Calculated properties

RuMo3N4 in P63mc, No. 186, under 5 GPa by PET-OMAD-S (machine-learned potential) -> cell volume per atom 9.6 Å3/atom